Calculated properties

MACE-MPA-0 (machine-learned potential) gives B<sub>2</sub>PSb (R3m, rhombohedral) (-1.5% axial strain in the [0001] direction) an energy relative to the unstrained cell of 2.167 meV/atom and a uniaxial stress, positive in tension of -3.010 GPa.

PBEsol predicts that CaMg<sub>2</sub>Sb<sub>2</sub> (P-3m1, trigonal) (under biaxial strain of +1% in the (0001) plane, other dimensions fixed) has an energy relative to the unstrained cell of 1.859 meV/atom and a mean in-plane stress, positive in tension of 1.073 GPa.

GFN1-xTB (tight binding) gives zinc-blende InP (F-43m) (+1.5% uniaxial strain along [001], other dimensions held) an energy relative to the unstrained cell of 1.677 meV/atom and a uniaxial stress, positive in tension of 1.328 GPa.

PBE predicts that rhombohedral aluminium carbide (R-3m, rhombohedral) (+1% isotropic strain within the (0001) plane) has an energy relative to the unstrained cell of 2.933 meV/atom and a mean in-plane stress, positive in tension of 3.996 GPa.

EAM (force field) predicts that gamma-titanium aluminide (P4/mmm, tetragonal) (+3% isotropic strain within the (001) plane) has an energy relative to the unstrained cell of 14.68 meV/atom and a mean in-plane stress, positive in tension of 4.296 GPa.

EAM (force field) gives NiZr<sub>2</sub> (I4/mcm, tetragonal) (-1.2% axial strain in the [100] direction) an energy relative to the unstrained cell of 0.339 meV/atom and a uniaxial stress, positive in tension of -0.526 GPa.

PET-MAD-S 1.6 (machine-learned potential) predicts that wurtzite aluminum nitride (P6<sub>3</sub>mc, hexagonal) (-0.5% isotropic strain within the (10-10) plane) has an energy relative to the unstrained cell of 0.647 meV/atom and a mean in-plane stress, positive in tension of -2.018 GPa.

PET-OMAD-S (machine-learned potential) gives layered LiCoO2 (R-3m) (+0.75% biaxial strain in the (0001) plane) an energy relative to the unstrained cell of 1.243 meV/atom and a mean in-plane stress, positive in tension of 3.321 GPa.

PET-MAD-S 1.6 (machine-learned potential) predicts that hcp elemental silver (P6<sub>3</sub>/mmc, hexagonal) (-0.5% isotropic strain within the (0001) plane) has an energy relative to the unstrained cell of 0.443 meV/atom and a mean in-plane stress, positive in tension of -0.826 GPa.

r²SCAN gives zinc-blende GaAs (F-43m) (-1.2% biaxial strain in the (001) plane) an energy relative to the unstrained cell of 2.611 meV/atom and a mean in-plane stress, positive in tension of -1.567 GPa.

MACE-MPA-0 (machine-learned potential) gives trigonal magnesium antimonide (+2% axial strain in the [11-20] direction) an energy relative to the unstrained cell of 1.319 meV/atom and a uniaxial stress, positive in tension of 0.767 GPa.

r²SCAN gives zinc-blende beryllium selenide (F-43m, cubic) (-1.5% axial strain in the [111] direction) an energy relative to the unstrained cell of 2.074 meV/atom and a uniaxial stress, positive in tension of -2.501 GPa.

RPBE gives zinc-blende ZnO (under biaxial strain of +4.5% in the (111) plane, other dimensions fixed) an energy relative to the unstrained cell of 39.94 meV/atom and a mean in-plane stress, positive in tension of 10.28 GPa.

PBE gives Al<sub>2</sub>GaN<sub>3</sub> (I4/mmm, tetragonal) (under biaxial strain of -2.25% in the (100) plane, other dimensions fixed) an energy relative to the unstrained cell of 19.64 meV/atom and a mean in-plane stress, positive in tension of -16.20 GPa.

PET-OMat-S (machine-learned potential) gives carbon (Fd-3m, cubic) (+1.6% axial strain in the [001] direction) an energy relative to the unstrained cell of 4.513 meV/atom and a uniaxial stress, positive in tension of 15.66 GPa.

LDA predicts that orthorhombic iron diselenide (+2% [001] uniaxial strain, lateral dimensions fixed) has an energy relative to the unstrained cell of 5.002 meV/atom and a uniaxial stress, positive in tension of 5.360 GPa.

rigid-ion Morse (force field) predicts that rutile germania (P4<sub>2</sub>/mnm, tetragonal) (+0.5% isotropic strain within the (001) plane) has an energy relative to the unstrained cell of 0.726 meV/atom and a mean in-plane stress, positive in tension of 2.436 GPa.

MACE-MPA-0 (machine-learned potential) gives rock-salt sodium bromide (+2% [001] uniaxial strain, lateral dimensions fixed) an energy relative to the unstrained cell of 1.172 meV/atom and a uniaxial stress, positive in tension of 0.647 GPa.

r2SCAN+D3(BJ) gives rock-salt sodium fluoride (+2% [111] uniaxial strain, lateral dimensions fixed) an energy relative to the unstrained cell of 1.035 meV/atom and a uniaxial stress, positive in tension of 1.794 GPa.

EAM (force field) gives β1-AlCu<sub>3</sub> (+2.4% isotropic strain within the (001) plane) an energy relative to the unstrained cell of 13.55 meV/atom and a mean in-plane stress, positive in tension of 7.866 GPa.

LDA gives GaBNAs (P-6m2) (+1% biaxial strain in the (0001) plane) an energy relative to the unstrained cell of 5.120 meV/atom and a mean in-plane stress, positive in tension of 5.312 GPa.

PBEsol+D3(BJ) predicts that Li3Sb (Fm-3m) (-2.25% uniaxial strain along [111], other dimensions held) has an energy relative to the unstrained cell of 3.214 meV/atom and a uniaxial stress, positive in tension of -2.922 GPa.

PET-OMAD-S (machine-learned potential) predicts that calcium acetylide-I (+0.5% axial strain in the [110] direction) has an energy relative to the unstrained cell of 0.134 meV/atom and a uniaxial stress, positive in tension of 0.530 GPa.

GFN1-xTB (tight binding) gives zinc-blende boron phosphide (+1.5% isotropic strain within the (001) plane) an energy relative to the unstrained cell of 5.562 meV/atom and a mean in-plane stress, positive in tension of 4.859 GPa.